At the DD-RSH-CAM level, P on the S site in triclinic ordered GeSe₀.₇₅S₀.₂₅ (P-1, no. 2) (an ordered alloy) shows a nearest-neighbor P-Ge distance (charge state 0) of 2.45 Å, an off-center displacement of P (charge state 0) of 0.19 Å, a nearest-neighbor P-Ge distance (charge state -1) of 2.44 Å and an off-center displacement of P (charge state -1) of 0.16 Å.